Simulation summary

We ran rev-vdW-DF2 on VHfCN [I-4m2] and found that its DOS near EF (about ±0.2 eV) is 0.441 states/eV per atom.
We ran LDA on ordered AlP0.5Sb0.5 [P3m1] (same cell size and shape as Al2AsSb) and found that its calculated Eg^dir is 0.203 eV.